PBEsol predicts that As substituting for Ge in beta-MoGe2 in I4/mmm (1 in 18) has a DOS within ~0.4 eV of EF of 0.264 states/eV per atom. PBEsol gives tetragonal RhPtCu₂ in P4/mmm a DOS within ~0.4 eV of EF of 1.355 states/eV per atom. HSE06 gives Mg2AuIn in P4/mmm a DOS within ~0.4 eV of EF of 0.309 states/eV per atom. r2SCAN gives As_Se (site 3 of 4) in monoclinic CsTi₅Se₈ in C2/m (1 in every 16 substituted) a DOS within ~0.4 eV of EF of 0.624 states/eV per atom. PBEsol gives Cu2GeSSe2 in Cm a DOS within ~0.4 eV of EF of 0.243 states/eV per atom. PBEsol gives trigonal Au₇In₆Sb₂ in P3̄m1 a DOS within ~0.4 eV of EF of 0.366 states/eV per atom. PBEsol gives Nb3Ir in Pm-3n a DOS within ~0.4 eV of EF of 0.765 states/eV per atom. WC gives Nb2Pd2Pt in Cmcm a DOS within ~0.4 eV of EF of 0.745 states/eV per atom. r2SCAN+SOC gives triclinic Sr₃PtSn₃ in P1̄ a DOS within ~0.4 eV of EF of 0.402 states/eV per atom. HSE06+D3(BJ) gives P_Se (site 2 of 4) in monoclinic Hf₂ZrSnSe₈ in P2/m (1 in every 16 substituted) a DOS within ~0.4 eV of EF of 0.242 states/eV per atom. OFR2 predicts that tetragonal Ca₂Au₃InAl₄ in P4̄m2 has a DOS within ~0.4 eV of EF of 0.399 states/eV per atom. r2SCAN+rVV10 gives rhombohedral BaRh₂Sb in R3̄m a DOS within ~0.4 eV of EF of 0.463 states/eV per atom.